First-principles data

formula  symmetry  functional  result
Li2USe3  Cmmm  r²SCAN  magnitude of the U spin magnetic moment with spin-orbit coupling 1.85 μ_B
gold chromium iodide AuCrI<sub>4</sub>  C2/c  r²SCAN+U+rVV10  magnitude of the Cr spin magnetic moment with spin-orbit coupling 3.25 μ_B; total spin mag. moment incl. SO coupling 3.02 μB per formula unit